* C16H10AgClN4O6 [P-1]: r²SCAN+rVV10 volume 10.9 Å3/atom
* VRh6Ge [P4/mmm]: DFT-r2SCAN Ge 4p electron count per atom (filled states) 2.7, mean energy of the filled germanium 4p states measured from the Fermi level -4.72 eV